Simulation summary

## triclinic Ga₂Al₅As₇ (P1), Zn on the Ga site, sublattice concentration 1/4
PET-OMat-S (machine-learned potential) results
substitution energy: 0.6 eV

## Mo4S3Se5 (P3m1), neutral S interstitial, 36-atom cell
HSEsol results
computed widest gap near the Fermi level: 0.230 eV
computed gap between filled and empty levels: 0.230 eV

## orthorhombic SrMgHfTiO₆ (Pmm2)
GGA-PBEsol results
remark: doubtful
hole mass (harmonic mean over directions): 1.701 m_e

## Si3C5 (Cm), sheet, 2 layers
rev-vdW-DF2 results
remark: doubtful
ionization energy: 5.0 eV

## tetragonal SiGe₅ (I-4m2)
r²SCAN results
computed smallest direct gap: 0.728 eV

## Ge4S2SeTe (Cm), (010) surface, 9.9 Å film
GGA-PBE results
computed band gap: 0.7 eV

## vanadium dioxide(R), (100) facet, film thickness 9.1 Å
PET-OMat-S (machine-learned potential) results
surface energy: 1.0 J/m²

## (100)-oriented tetragonal BaTeS₂ surface (P-42₁m), film thickness 10.8 Å
r²SCAN results
ionization energy: 5.3 eV

## triclinic silica (SiO₂) (P-1), neutral Si vacancy (site 1 of 2), 36 atoms/cell
AM05 results
remark: doubtful: differences from other cells or methods may come from unequal k-meshes, smearings or other settings
largest spin moment on one atom: 0.903 μB

## NbWSe2Te2 (P-6m2), neutral Nb-on-W antisite, 24-atom cell, from the pure elements
LDA results
remark: doubtful: it includes the strain energy of another functional's geometry
formation energy: -1.5 eV

## InAl2P2As (Imm2), (100) surface, 8.0 Å film
HSE06@PBE results
computed band gap: 2.0 eV

## silicon carbide (SiC), two-dimensional crystal
HSE results
electron affinity: 2.2 eV

## orthorhombic ruthenium diboride (RuB₂) (Pmmn)
GGA-PBE results
density of states within about 0.4 eV of the Fermi level: 0.240 states/eV per atom

## monoclinic ordered Mg₀.₇₅Zn₀.₂₅O (C2/m), Cu on the Zn site, sublattice concentration 1/4
GGA-PBE results
substitution energy: 2.1 eV

## (11-20)-oriented trigonal In₂AlPAs₂ surface (P3m1), film thickness 8.4 Å
GGA-PBE results
surface energy: 0.5 J/m²

## monoclinic PbHg₂SeTe₂ (Cm)
GGA-PBEsol results
volume: 32 Å³ per atom

## fluorite calcium fluoride, O on the F site, sublattice concentration 1/32
GGA-PBEsol results
substitution energy: 4.6 eV

## In2TeSe (Pmn21), sheet, 1 layer
rev-vdW-DF2 results
ionization energy: 5.8 eV

## (11-20)-oriented trigonal Cd₂ZnTe₃ surface (P3m1), film thickness 4.5 Å
HSE results
computed smallest direct gap: 2.893 eV

## LaFeSi, (100)-oriented film, ≈8-Å-thick layer with the outermost La substituted by Ce, indices in the ordered crystal's lattice basis
PW91 results
work function: 3.5 eV

## CdI2-type platinum diselenide, two-dimensional crystal, 3-layer
LDA results
cleavage energy: 0.5 J/m²

## wurtzite aluminum nitride
HSE06@PBE results
computed widest gap near the Fermi level: 5.617 eV
computed gap between filled and empty levels: 5.617 eV
measured: band gap = 6.2 eV (2H, 300 K)

## orthorhombic SrIrO₃ (Cmcm)
LAK results
magnetic moment: 0.2 μB per atom

## monoclinic TaTi₂Se₆ (C2/m), two-dimensional crystal, 2-layer
rVV10 results
computed band gap: 0.0 eV

## monoclinic ZrMoTe₄ (P2₁/m)
r2SCAN+rVV10 results
density of states within about 0.4 eV of the Fermi level: 0.367 states/eV per atom

## (010)-oriented orthorhombic ordered Sn₀.₁₂₅Si₀.₈₇₅ surface (Cmm2), H-passivated thin film, t = 14.3 Å
GGA-PBEsol results
computed smallest direct gap: 0.404 eV

## (100)-oriented monoclinic Na₃Ag₂Cl₅ surface (C2/m), film thickness 17.2 Å
GGA-PBE results
ionization energy: 6.6 eV

## tetragonal Cd₃S₂Se (I4/mmm), As on the S site, 10% As doping
GGA-PBEsol results
remark: doubtful
density of states within about 0.4 eV of the Fermi level: 0.226 states/eV per atom

## (100)-oriented orthorhombic AgCuAl surface (Imm2), film thickness 9.1 Å
LDA results
work function: 4.5 eV

## tetragonal CsPbBr₂Cl (P4/mmm)
PET-OMAD-S (machine-learned potential) results
bulk modulus: 22 GPa

## monoclinic ordered Hf₀.₅Ti₀.₅O₂ (P2₁/m)
GGA-PBE results
shortest distance between two atoms: 1.751 Å

## (0001)-oriented trigonal EuCd₂As₂ surface (P-3m1), film thickness 21.3 Å
MACE-MPA-0 (machine-learned potential) results
surface energy: 0.5 J/m²